First-principles data

| compound | symmetry | case | method | largest host-atom relaxation distance [Å] |
|---|---|---|---|---|
| orthorhombic In2AlNAs2 | Imm2, No. 44 | neutral interstitial H atom (H_i), 30-atom host supercell | r2SCAN | 0.740 |